Calculated properties

PtCu3Ni4Co2 (C2, no. 5)
functional: DFT (r2SCAN)
density ρ: 10.73 g/cm^3
⟨dNN⟩: 2.469 Å
lattice parameter a: 4.390 Å
unit cell dimension b: 12.62 Å
cell length c: 4.391 Å
angle β between the conventional lattice vectors a and c: 110.1 °

dimagnesium germanide (P31m, no. 157), lead substituting for magnesium (4-fold site), site fraction 1/18
functional: DFT (r2SCAN)
energy of substitution: 1.67 eV

BiAgSrBa(110) (F-43m, no. 216), film 8.6 angstroms in thickness
functional: r²SCAN+SOC
E_vac − E_VBM: 2.87 eV

Ga8Te3Se4S (Pm), neutral Te vacancy (site 3 of 3), 32-atom cell, from the pure elements
functional: r²SCAN+D3(BJ)
energy of formation: 2.75 eV

NaLaTi2O6 (Pmn21), neutral Li interstitial, 40-atom cell
functional: r²SCAN+D3(BJ)-ATM
remark: doubtful
total spin moment ms of the cell: 0.407 Bohr magnetons
largest atomic spin magnetic moment: 0.054 Bohr magnetons

MnMo2Ti (F-43m, no. 216), neutral titanium antisite on the manganese site, 32-atom supercell, elemental reference states
functional: r²SCAN+rVV10
energy of formation: -0.20 eV

PbRbAs (P63mc, no. 186), neutral arsenic vacancy, 24-atom host supercell
functional: DFT (r2SCAN)
remark: doubtful: the cell, or its vacuum, may be too small for this result
average outward displacement of the defect's nearest neighbors: 0.497 Å
largest displacement magnitude among host-lattice atoms: 0.536 Å

MoV2B6 (P6/mmm, no. 191)
functional: DFT (PBEsol)
density of electronic states g(E) within roughly 0.4 eV on either side of the Fermi level: 0.421 states/eV per atom

ordered Mg0.25Zn0.75O (Pmc21, no. 26), nitrogen substituting for oxygen (site 1 of 4), N doping level: 12.5%
functional: hybrid DFT (HSE06)
theoretical energy gap between occupied and unoccupied states: 0.000 eV
total spin moment ms of the cell: 1 Bohr magnetons
largest atomic spin magnetic moment: 0.596 Bohr magnetons

K3YB2O6 (Pnnm), S substituting for O (site 2 of 2), 1 in 24
functional: hybrid DFT (HSE06)
remark: doubtful: the cell isn't fully relaxed
energy of substitution: 3.22 eV

LiLa2MoO6 (P21/c)
functional: DFT (r2SCAN)
largest atomic spin magnetic moment: 0.555 Bohr magnetons

ordered Ta0.5Nb1.5C (Pmn21, no. 31)
functional: DFT (PBEsol)
lowest optical phonon frequency at Γ (imaginary shown as negative): 93.04 cm^-1

caesium silver bismuth chloride double perovskite, lead substituting for silver, site fraction 1/4
functional: DFT (PBEsol)
remark: doubtful
total spin moment ms of the cell: 0.248 Bohr magnetons
largest atomic spin magnetic moment: 0.027 Bohr magnetons

rock-salt CaO (Fm-3m), Pd substituting for Ca, 1 in 16
functional: TASK
total spin moment ms of the cell: 2 Bohr magnetons
largest atomic spin magnetic moment: 1.283 Bohr magnetons

Ta2RuCo3Ni2 (Cmmm)
functional: DFT (r2SCAN)
incompressibility: 236 GPa

ZrBrCl (R3m, no. 160), sheet, 1 layer thick
functional: DFT (r2SCAN)
remark: doubtful
E_vac − E_CBM: 3.05 eV